Task: estimate the r2SCAN+rVV10 result for amorphous Si64Mg36 oxynitride with 29% N (remark: a learned potential made the glass).
Answer: material density 2.817 g/cm^3, modulus of elasticity 127 GPa, cation coordination number (mean) 4.24, bond length averaged over all bonds 1.824 Å and ΔE_form -2.39 eV atom⁻¹

Task: estimate the r2SCAN+rVV10 result for glassy B0.54Si0.46OxNy (N/(N+O) = 0.25) (remark: a learned potential made the glass).
Answer: material density 2.164 g/cm^3, modulus of elasticity 67.1 GPa, cation coordination number (mean) 3.41, bond length averaged over all bonds 1.536 Å and ΔE_form -2.22 eV atom⁻¹

Q: What does DFT (r2SCAN) give for non-crystalline Co34Fe54Ta12 (remark: a learned potential made the glass)?
A: The material density is 9.683 g/cm^3, the mean coordination number is 12.7, the bond length averaged over all bonds is 2.609 Å and the ΔE_form is 0.0748 eV atom⁻¹.

Task: estimate the r2SCAN+rVV10 result for amorphous Hf67Al33 oxynitride with 14% N (remark: a learned potential made the glass).
Answer: material density 7.954 g/cm^3, modulus of elasticity 151 GPa, cation coordination number (mean) 5.62, bond length averaged over all bonds 2.035 Å and ΔE_form -3.27 eV atom⁻¹

Task: estimate the r2SCAN+rVV10 result for glassy Zr0.6Al0.18Nb0.13Ta0.09O2.02 (remark: a learned potential made the glass).
Answer: material density 5.404 g/cm^3, modulus of elasticity 130 GPa, cation coordination number (mean) 6.12, bond length averaged over all bonds 2.062 Å and ΔE_form -3.41 eV atom⁻¹

Q: What does r2SCAN+rVV10 give for glassy Hf0.8La0.2O1.9 (remark: a learned potential made the glass)?
A: The material density is 8.653 g/cm^3, the modulus of elasticity is 136 GPa, the cation coordination number (mean) is 6.55, the bond length averaged over all bonds is 2.200 Å and the ΔE_form is -3.75 eV atom⁻¹.

Task: estimate the r2SCAN+rVV10 result for glassy Al0.63Y0.2Hf0.17O1.585 (remark: a learned potential made the glass).
Answer: material density 4.980 g/cm^3, modulus of elasticity 142 GPa, cation coordination number (mean) 5.30, bond length averaged over all bonds 2.000 Å and ΔE_form -3.46 eV atom⁻¹

Q: What does r2SCAN+rVV10 give for glassy Ge36S44Se20 (remark: a learned potential made the glass)?
A: The material density is 3.313 g/cm^3, the modulus of elasticity is 18.5 GPa, the mean coordination number is 2.69, the bond length averaged over all bonds is 2.288 Å and the ΔE_form is -0.254 eV atom⁻¹.

Q: What does r2SCAN+rVV10 give for glassy Zn0.62Ga0.28Sn0.1O1.24 (remark: a learned potential made the glass)?
A: The material density is 5.607 g/cm^3, the modulus of elasticity is 100 GPa, the cation coordination number (mean) is 4.44, the bond length averaged over all bonds is 1.970 Å and the ΔE_form is -1.72 eV atom⁻¹.

Task: estimate the DFT (r2SCAN) result for amorphous Mo55Ni34Co11 (remark: a learned potential made the glass).
Answer: material density 9.747 g/cm^3, mean coordination number 12.5, bond length averaged over all bonds 2.688 Å and ΔE_form 0.198 eV atom⁻¹

Task: estimate the r2SCAN+rVV10 result for amorphous Si65Na35 oxide (remark: a learned potential made the glass).
Answer: material density 2.336 g/cm^3, modulus of elasticity 51.1 GPa, cation coordination number (mean) 4.38, bond length averaged over all bonds 1.952 Å and ΔE_form -2.80 eV atom⁻¹

Task: estimate the r2SCAN+rVV10 result for glassy As26Ge9Te65 (remark: a learned potential made the glass).
Answer: material density 5.335 g/cm^3, modulus of elasticity 18.5 GPa, mean coordination number 2.53, bond length averaged over all bonds 2.669 Å and ΔE_form 0.103 eV atom⁻¹